Na2In2SiS6 (space group Cc) / r2SCAN / electrons per atom (filled shells, In 5s): 0.9 / band centre from the valence band top (filled shells, In 5s): -5.61 eV / electrons per atom (filled shells, In 5p): 1.5 / electrons per atom (filled shells, Si 3p): 2.2 / electrons per atom (filled shells, S 3p): 4.8 / band centre from the valence band top (filled shells, S 3p): -1.61 eV
RaAc2PdO5 (space group P4/mbm) / r2SCAN / electrons per atom (filled shells, Pd 4d): 8.5 / band centre from the valence band top (filled shells, Pd 4d): -2.11 eV / electrons per atom (filled shells, Ac 6d): 1.1 / band centre from the valence band top (filled shells, Ac 6d): -2.66 eV / electrons per atom (filled shells, Ac 5f): 0.5 / band centre from the valence band top (filled shells, Ac 5f): -2.08 eV
Mg2PtAl6 (space group P-3m1) / r2SCAN / electrons per atom (filled shells, Pt 5d): 9.1 / band centre from the Fermi level (filled shells, Pt 5d): -4.50 eV / electrons per atom (filled shells, Al 3p): 2.4 / band centre from the Fermi level (filled shells, Al 3p): -3.95 eV
Ba2Au7Ga2 (space group C2/m) / r2SCAN / electrons per atom (filled shells, Ga 4p): 2.6 / band centre from the Fermi level (filled shells, Ga 4p): -3.46 eV